{"formula": "Ta₃W₂Pt₅", "sg": "P4/mmm", "case": "biaxial ε_∥ = -0.75%, (001) plane", "xc": "PET-OMAD-S (machine-learned potential)", "energy relative to the unstrained cell [meV/atom]": 2.914, "mean in-plane stress, positive in tension [GPa]": -4.038}
{"formula": "PtCu3Al8", "sg": "C222", "case": "-2% biaxial strain in the (100) plane", "xc": "PET-OMAD-S (machine-learned potential)", "energy relative to the unstrained cell [meV/atom]": 6.550, "mean in-plane stress, positive in tension [GPa]": -3.502}
{"formula": "GaAl3N4", "sg": "P-43m", "case": "+1% biaxial strain in the (001) plane", "xc": "DFT-PBE", "energy relative to the unstrained cell [meV/atom]": 1.709, "mean in-plane stress, positive in tension [GPa]": 2.581}
{"formula": "NaMgAs", "sg": "P4/nmm", "case": "+0.75% uniaxial strain along [001]", "xc": "DFT-PBE", "energy relative to the unstrained cell [meV/atom]": 0.166, "uniaxial stress, positive in tension [GPa]": 0.402}
{"formula": "HfCl₄", "sg": "P2/c", "case": "+2% axial strain along [100] at fixed cross-section", "xc": "PET-MAD-S 1.6+D3(BJ) (machine-learned potential)", "energy relative to the unstrained cell [meV/atom]": 0.599, "uniaxial stress, positive in tension [GPa]": 0.326}
{"formula": "SnCdTe₂", "sg": "R3̄m", "case": "strained +3.38% in shear between [0001] and [112̄0]", "xc": "PET-OMat-S (machine-learned potential)", "energy relative to the unstrained cell [meV/atom]": 1.827, "shear stress [GPa]": 0.567}
{"formula": "CoPtNi", "sg": "Imm2", "case": "-2% biaxial strain in the (001) plane", "xc": "EAM (force field)", "energy relative to the unstrained cell [meV/atom]": 8.207, "mean in-plane stress, positive in tension [GPa]": -5.476}
{"formula": "Sb2STe2", "sg": "R3m", "case": "+0.5% biaxial strain in the (0001) plane", "xc": "DFT (LDA)", "energy relative to the unstrained cell [meV/atom]": 0.378, "mean in-plane stress, positive in tension [GPa]": 0.423}
{"formula": "1T-SnSe2", "sg": "P-3m1", "case": "+3% biaxial strain in the (0001) plane, other dimensions held", "xc": "rev-vdW-DF2", "energy relative to the unstrained cell [meV/atom]": 17.01, "mean in-plane stress, positive in tension [GPa]": 3.102}
{"formula": "ScMg₂Se₃F", "sg": "P6̄m2", "case": "biaxial ε_∥ = -3%, (0001) plane", "xc": "rSCAN", "energy relative to the unstrained cell [meV/atom]": 21.58, "mean in-plane stress, positive in tension [GPa]": -6.526}
{"formula": "Na2Ge2Se5", "sg": "Cmcm", "case": "-1.6% uniaxial strain along [010]", "xc": "DFT-PBEsol", "energy relative to the unstrained cell [meV/atom]": 0.415, "uniaxial stress, positive in tension [GPa]": -0.214}
{"formula": "Li₂GeWO₆", "sg": "R3̄", "case": "biaxial ε_∥ = +1.2%, (101̄0) plane", "xc": "DFT-PBE", "energy relative to the unstrained cell [meV/atom]": 2.684, "mean in-plane stress, positive in tension [GPa]": 4.123}
{"formula": "ordered InAs₀.₅P₀.₅", "sg": "P3m1", "case": "ε_biax = +2% in the (0001) plane, all other strains zero", "xc": "PET-OMat-S (machine-learned potential)", "energy relative to the unstrained cell [meV/atom]": 8.593, "mean in-plane stress, positive in tension [GPa]": 2.341}
{"formula": "wurtzite ZnS", "sg": "P63mc", "case": "+2% biaxial strain in the (0001) plane", "xc": "PET-OMat-S (machine-learned potential)", "energy relative to the unstrained cell [meV/atom]": 7.253, "mean in-plane stress, positive in tension [GPa]": 2.706}
{"formula": "Sb₂FeGaO₆", "sg": "R3", "case": "ε_biax = -3% in the (0001) plane, all other strains zero", "xc": "PET-OMat-S (machine-learned potential)", "energy relative to the unstrained cell [meV/atom]": 18.88, "mean in-plane stress, positive in tension [GPa]": -8.084}
{"formula": "ordered In₀.₅Ga₀.₅N", "sg": "P4̄m2", "case": "under uniaxial strain of +1% in the [100] direction", "xc": "DFT-PBEsol", "energy relative to the unstrained cell [meV/atom]": 0.767, "uniaxial stress, positive in tension [GPa]": 1.988}
{"formula": "AgCuAs₂S₂", "sg": "Pmn2₁", "case": "-1.5% axial strain along [100] at fixed cross-section", "xc": "PET-OMAD-S (machine-learned potential)", "energy relative to the unstrained cell [meV/atom]": 1.273, "uniaxial stress, positive in tension [GPa]": -1.321}
{"formula": "rutile-type ZrO2", "sg": "P42/mnm", "case": "-2.4% biaxial strain in the (100) plane", "xc": "DFT-r2SCAN", "energy relative to the unstrained cell [meV/atom]": 14.31, "mean in-plane stress, positive in tension [GPa]": -7.226}
{"formula": "hcp Ag", "case": "biaxial ε_∥ = -2%, (0001) plane", "xc": "DFT-PBE", "remark": "doubtful", "energy relative to the unstrained cell [meV/atom]": 7.986}
{"formula": "WMo₂Si₆", "sg": "C222", "case": "biaxial ε_∥ = -4.5%, (001) plane", "xc": "DFT-PBE", "energy relative to the unstrained cell [meV/atom]": 82.36, "mean in-plane stress, positive in tension [GPa]": -23.73}
{"formula": "laurite (RuS₂)", "case": "biaxial ε_∥ = -1.5%, (001) plane", "xc": "DFT-r2SCAN", "energy relative to the unstrained cell [meV/atom]": 10.78, "mean in-plane stress, positive in tension [GPa]": -7.707}
{"formula": "RuCo₇", "sg": "Amm2", "case": "under uniaxial strain of +1% in the [010] direction", "xc": "SevenNet-l3i5 (machine-learned potential)", "energy relative to the unstrained cell [meV/atom]": 0.980, "uniaxial stress, positive in tension [GPa]": 2.743}
{"formula": "Co5Pd3", "sg": "C2/m", "case": "-4.5% uniaxial strain along [010], other dimensions held", "xc": "DFT-PBEsol", "remark": "doubtful", "energy relative to the unstrained cell [meV/atom]": 34.93}
{"formula": "Pt₃PdSi₄", "sg": "Pm", "case": "ε_biax = -2.4% in the (001) plane, all other strains zero", "xc": "PET-OMat-S (machine-learned potential)", "energy relative to the unstrained cell [meV/atom]": 22.14, "mean in-plane stress, positive in tension [GPa]": -10.17}